DFT results

When cubic barium fluoride (110) covered by cubic ScPdSb(110) is calculated with r2SCAN+rVV10, the interfacial work of separation is 1.07 J/m², the minimum interfacial distance is 2.02 Å and the interface dipole is 1.82 eV.
We ran r2SCAN+rVV10 on X1-La2SiO5(010) covered by trigonal Mg4Ta2O9(0001) and found that its interfacial work of separation is 1.15 J/m², its minimum interfacial distance is 1.87 Å and its interface dipole is -0.289 eV.
We ran r2SCAN+rVV10 on the gold(111)/yttrium orthoaluminate (001) interface (remark: this method failed a lab check: a work of adhesion's change between two substrates) and found that its interfacial work of separation is 0.870 J/m², its interfacial work of adhesion (bounded above by 2γ of the metal) is 0.871 J/m² and its contact angle θ is 107 degrees.
When cubic tantalum nitride (100) covered by orthorhombic molybdenum diphosphide (010) is calculated with r2SCAN+rVV10, the interfacial work of separation is 1.79 J/m², the minimum interfacial distance is 2.55 Å and the Φ(MoP2) − Φ(TaN) is 1.82 eV.
We ran r2SCAN+rVV10 on orthorhombic Ag2GeS3(100) covered by fcc aluminum(110) (remark: this method failed a lab check: work of separation) and found that its interfacial work of separation is 1.02 J/m².
We ran r2SCAN+rVV10 on monoclinic AlGa3N4(010) [wurtzite (11-20)] covered by cubic TiRu(111) (remark: this method failed a lab check: work of separation) and found that its interfacial work of separation is 3.29 J/m².
We ran r2SCAN+rVV10 on Pnma Ru2Si(001) on Fm-3m NdS(100) and found that its interfacial work of separation is 2.19 J/m², its minimum interfacial distance is 2.35 Å and its Φ(Ru2Si) − Φ(NdS) is 2.26 eV.
We ran r2SCAN+rVV10 on F-43m AlAs(110) on Fd-3m Ge(110) and found that its interfacial work of separation is 2.11 J/m², its minimum interfacial distance is 2.47 Å and its interface dipole is -0.288 eV.
We ran r2SCAN+rVV10 on cubic indium phosphide (100) covered by tetragonal Ba2ZrO4(001) and found that its interfacial work of separation is 1.02 J/m², its minimum interfacial distance is 2.15 Å and its interface dipole is -2.27 eV.
We ran r2SCAN+rVV10 on the Pt3Sn(111)/tin dioxide (100) interface (remark: this method failed a lab check: a work of adhesion's change between two substrates) and found that its interfacial work of separation is 1.23 J/m², its interfacial work of adhesion (bounded above by 2γ of the metal) is 1.23 J/m² and its contact angle θ is 106 degrees.
We ran r2SCAN+rVV10 on fcc copper(100) covered by tetragonal TiGa3(112) and found that its interfacial work of separation is 3.10 J/m², its minimum interfacial distance is 2.50 Å and its Φ(TiGa3) − Φ(Cu) is -0.268 eV.
When orthorhombic barium metasilicate (001) covered by orthorhombic iron diselenide (001) is calculated with r2SCAN+rVV10, the interfacial work of separation is 0.987 J/m², the minimum interfacial distance is 2.03 Å and the interface dipole is 2.43 eV.